Simulation summary

r2SCAN+rVV10 predicts that MnGaCr2Te6 (No. 146) has a C11 of 94.3 GPa, a C12 of 42.4 GPa, a C13 of 43.4 GPa, a C33 of 83.6 GPa, a C44 of 23.0 GPa and a C14 of -2.2 GPa.
r2SCAN meta-GGA predicts that CaMn2PN (Cmcm) has a C11 of 163 GPa, a C12 of 26.7 GPa, a C13 of 50.0 GPa, a C22 of 131 GPa, a C23 of 16.3 GPa and a C33 of 184 GPa.
r2SCAN+rVV10 gives C4H7NO6P2S2 (No. 2) a C11 of 66.6 GPa, a C12 of 7.7 GPa, a C13 of 14.6 GPa, a C22 of 50.7 GPa, a C23 of 27.4 GPa and a C33 of 45.8 GPa.
r2SCAN meta-GGA predicts that ordered Ba0.5Sr0.125Ca0.375 (No. 31) has a C44 of 7.3 GPa, a C55 of 6.0 GPa and a C66 of 7.0 GPa.
r2SCAN meta-GGA predicts that Cu2GeS3 (No. 44) has a C11 of 124 GPa, a C12 of 41.2 GPa, a C13 of 71.7 GPa, a C22 of 147 GPa, a C23 of 63.6 GPa and a C33 of 111 GPa.
r2SCAN meta-GGA predicts that BiMg2O2(PO4) (No. 63) has a C11 of 193 GPa, a C12 of 54.7 GPa, a C13 of 56.6 GPa, a C22 of 134 GPa, a C23 of 41.8 GPa and a C33 of 277 GPa.
r2SCAN meta-GGA gives Tb3Cu4Si4 (Immm) a C44 of 69.0 GPa, a C55 of 83.1 GPa and a C66 of 99.4 GPa.
r2SCAN meta-GGA predicts that PdPt3Si4 (No. 6) has a C44 of 85.5 GPa, a C55 of 102 GPa, a C66 of 62.5 GPa, a C15 of -1.1 GPa, a C25 of -2.8 GPa and a C35 of -1.0 GPa.